r2SCAN run on iron silicide (Fe5Si) (space group P-3m1, trigonal), (11-20) slab, 3.9 Å film (remark: doubtful: it includes the strain energy of another functional's geometry) finished: surface energy γ = 2.3 J m⁻²
PET-OMAD-S (machine-learned potential) run on PdCuAgAu5 intermetallic (space group C2/c, monoclinic) finished: incompressibility = 160 GPa
PBEsol run on barium zinc mercury phosphide (Ba3ZnHgP4) (space group Cm, monoclinic) finished: incompressibility = 51 GPa
OFR2 run on CoPdAs6 (space group C2/m), Ge substituting for As (site 3 of 4), 1 in 24 finished: density of states within about 0.4 eV of the Fermi energy = 0.357 states/eV per atom
PBEsol+SOC run on fergusonite gadolinium niobate, Ag dopant on a Nb site, 1 in 4 (remark: doubtful) finished: net spin magnetic moment per cell = 27.82 μ_B, maximum spin magnetic moment on a single atom = 6.732 μ_B, maximum on-site orbital magnetic moment (absolute value) = 0.015 μ_B
SOGGA run on Ba2NiF6 (space group P-3m1), (0001) surface, 9.0 Å film finished: magnetic moment per atom = 0.2 Bohr magnetons per atom
MACE-MPA-0 (machine-learned potential) run on ordered Cd0.4Hg0.4Zn0.2Se0.8S0.2 (space group Cm, monoclinic) finished: formation enthalpy = -0.5 eV atom⁻¹
SOGGA run on barium vanadium fluoride (BaVF6) (space group R-3m, rhombohedral) finished: maximum spin magnetic moment on a single atom = 0.944 μ_B
TM run on FeCoZn intermetallic (space group I4mm, tetragonal), (110) slab, 10.1 Å film finished: density of states within about 0.2 eV of the Fermi energy = 0.561 states/eV per atom, spin polarisation of the electronic states near the Fermi level = -37.21 %, maximum spin magnetic moment on a single atom = 2.763 μ_B
r2SCAN run on HfPd6In intermetallic (space group P4/mmm, tetragonal), neutral Pd antisite on the Hf site, 32-atom cell finished: average outward relaxation of the first-neighbor shell around the defect = 0.007 angstrom, maximum host-atom displacement Δr_max = 0.018 angstrom
LDA run on VSiSb(100) slab (space group P4/nmm, tetragonal), 3.5 Å film (remark: doubtful: the run may have ended in a false, metastable or unconverged electronic or spin state) finished: density of states within about 0.2 eV of the Fermi energy = 1.737 states/eV per atom, maximum spin magnetic moment on a single atom = 0.000 μ_B
r2SCAN run on V4InC2Sb (space group P-6m2, hexagonal), Zn dopant on an In site, 1 in 4 finished: lattice parameter along the a axis = 3.094 angstrom, length of lattice vector c = 12.79 angstrom, mean dopant-site bond length (CN = 12) = 2.985 angstrom, ΔV/V (per-atom volumes) = -1.621 %